PET-OMAD-S (machine-learned potential) run on Ti7C3N4 (R-3m) finished: elastic constant C44 = 199.2 GPa, Poisson's ratio (Hill average) = 0.223
HSE06+D3 run on AlGaS3 (Cmc21, orthorhombic), ultrathin sheet, 1L finished: mean distance to the nearest neighbour = 2.275 Å, height between the outermost atoms = 6.742 Å, lattice constant a = 3.587 Å, lattice constant b = 5.861 Å
HSE06 run on Ir2Ru2La2As3P (C2, monoclinic) (remark: doubtful: the cell and its end members may not have kept one structure) finished: energy of mixing from LaRuIrAs2 and LaRuIrP2 in the I-4m2 structure = -2.199 meV/atom
HISS run on MnWTa2(110) surface (Fm-3m, cubic), 6.6 Å thick finished: density of states within about 0.2 eV of the Fermi level = 0.508 states/eV per atom, spin polarisation near the Fermi level = -39.21 %, largest spin moment on one atom = 4.055 μB
WC run on Zn5ZrMg4(110) surface (P4/mmm, tetragonal), 9.1 Å thick finished: work function = 3.9 eV
HISS run on Ga3In5Ba2 (P-4m2, tetragonal) finished: density of states within about 0.4 eV of the Fermi level = 0.222 states/eV per atom
PBEsol run on Ga5InPAs5 (P1, triclinic) finished: mean electron mass = 0.03 electron masses
r2SCAN run on SnAl2Sr3O9 (P-3m1, trigonal), substitutional Si impurity at the Al site (Si_Al), 25% Si doping finished: lattice constant a = 5.456 Å, lattice constant c = 6.711 Å, mean distance from the doped site to its 6 nearest neighbours = 1.810 Å, change in volume per atom = -1.875 %
r2SCAN run on RbICl (P-1), (100) surface, 4.6 Å film finished: surface energy = 0.2 J/m²
PET-OMAD-S (machine-learned potential) run on Cu3Ag (P4/nmm, tetragonal) finished: energy of formation = 0.0 eV per atom
r2SCAN+rVV10 run on NiCo5Mn2 (I4/mmm, tetragonal) finished: density of states within about 0.4 eV of the Fermi level = 0.835 states/eV per atom, spin polarisation near the Fermi level = -55.13 %, largest spin moment on one atom = 3.492 μB
r2SCAN+D3(BJ)-ATM run on In2PBi (I-42d, tetragonal), substitutional Sn impurity at the Bi site (Sn_Bi), site fraction 1/8 finished: computed gap between filled and empty levels = 0.000 eV
PBEsol run on CsCl-type AlIr, substitutional Pt impurity at the Al site (Pt_Al), site fraction 1/16 finished: density of states within about 0.4 eV of the Fermi level = 0.270 states/eV per atom
HSE06 run on α-tungsten carbide, substitutional Fe impurity at the W site (Fe_W), site fraction 1/18 finished: substitution energy = 3.8 eV
WC run on Cd3STe2(11-20) surface (P3m1, trigonal), 4.4 Å thick finished: ionization potential = 5.6 eV
MS-B86bl run on Al4NiPt2Cu (Pmmm, orthorhombic) finished: density of states within about 0.4 eV of the Fermi level = 0.296 states/eV per atom, energy of mixing from Pt3NiAl4 and Cu3NiAl4 in the P4/mmm structure = -17.54 meV/atom
MS-B86bl run on Cu8Ni4Sr (I4/mmm, tetragonal) (remark: doubtful: it includes the strain energy of another functional's geometry) finished: energy of formation = 0.0 eV per atom
r2SCAN+rVV10 run on PdYMg (P-62m, hexagonal), substitutional Mn impurity at the Mg site (Mn_Mg), site fraction 1/9 finished: density of states within about 0.4 eV of the Fermi level = 0.724 states/eV per atom, spin polarisation near the Fermi level = -2.89 %, net spin moment of the cell = 4.335 μB, largest spin moment on one atom = 4.306 μB
r2SCAN run on Al5Cu2Co2Ru (Amm2, orthorhombic) finished: energy of formation = -0.5 eV per atom
LDA run on AlInZr2(100) surface (I-4m2, tetragonal), 6.2 Å thick finished: density of states within about 0.2 eV of the Fermi level = 0.997 states/eV per atom
PET-MAD-S 1.6+D3(BJ) (machine-learned potential) run on Al2CaBa2P4 (C2/m, monoclinic) finished: shear modulus (Hill average) = 35.26 GPa, Young's modulus (Hill average) = 86.21 GPa, Poisson's ratio (Hill average) = 0.223
optB88-vdW run on HfGe2Si3N8 (C2/m, monoclinic), neutral N monovacancy (V_N) (next to 2 Ge and 2 Si), 56-atom host supercell, chemical potentials taken from the elemental phases (remark: doubtful: it includes the strain energy of another functional's geometry) finished: defect formation energy = 3.7 eV
r2SCAN run on InZnPd2Pt4Mg8 (P2/m, monoclinic) finished: volume = 16 Å³ per atom
r2SCAN+rVV10 run on NiZrGe(001) surface (Pnma, orthorhombic), 10.9 Å thick finished: surface energy = 2.7 J/m²
MACE-MPA-0 (machine-learned potential) run on ZnAl2Se4 (zinc aluminum selenide) (P-42m, tetragonal), neutral Al monovacancy (V_Al), 56-atom host supercell, chemical potentials taken from the elemental phases finished: defect formation energy = 3.9 eV
HSE06 run on Ge4SeTe3 (Cm), neutral Te vacancy (site 2 of 2), 24-atom cell finished: computed widest gap near the Fermi level = 0.589 eV, computed gap between filled and empty levels = 0.589 eV
HSEsol run on Mo3TaTi2(11-20) surface (P3m1, trigonal), 6.8 Å thick (remark: doubtful: it includes the strain energy of another functional's geometry) finished: surface energy = 2.8 J/m²
mBEEF run on PdCo3N (Pm-3m, cubic), neutral Pd monovacancy (V_Pd), 40-atom host supercell, chemical potentials taken from the elemental phases (remark: doubtful: it includes the strain energy of another functional's geometry) finished: defect formation energy = 1.2 eV
HSE06 run on Cu3CoTi4(100) surface (I4mm, tetragonal), 8.6 Å thick finished: computed band gap = 0.0 eV
r2SCAN run on Ir4Ba3Ge16 (Fmmm, orthorhombic), neutral Ge monovacancy (V_Ge) (site 4 of 4), supercell size: 46 atoms finished: density of states within about 0.4 eV of the Fermi level = 0.414 states/eV per atom
r2SCAN run on TiZr6C7 (C2/m, monoclinic), substitutional Hf impurity at the Zr site (Hf_Zr) (site 1 of 3), site fraction 1/18 finished: density of states within about 0.4 eV of the Fermi level = 0.143 states/eV per atom
PBEsol run on Zr2ScP(001) surface (Cmcm, orthorhombic), 12.5 Å thick finished: density of states within about 0.2 eV of the Fermi level = 1.026 states/eV per atom